Simulation summary

Compound & Case & Theory & Remark & F 1s core ionization energy (relative to the vacuum level of the surface with no adsorbate, calibrated using one experimental peak) [eV] \\
\hline
fluorinated monoclinic HfO2(-111), with 18.3 F per nm² & F atom (bonded to Hf of the surface) of intact adsorbed ClF3, coverage 0.76 per nm² & r2SCAN ΔSCF on r2SCAN+rVV10 geometries & its lab check passed, but had no case like this; the surface is metastable, as it has a lower form; partly dissociated, with a bond stretched by over 18%; a bond of the surface opens & 691.65 \\